HSE06 ΔSCF on r2SCAN geometries run on hexagonal boron nitride, (Mg_B + Mg_B) complex, at the measured lattice, charge -2, atom: Mg with 3 N at 1.88 to 2.00 Å, part of the defect (remark: such values missed their lab check, which had only other elements; the frozen core may make Mg's shifts 10 to 20% too large) finished: ΔEB(Mg 2p) relative to Mg_B (q = -1) = 0.28 eV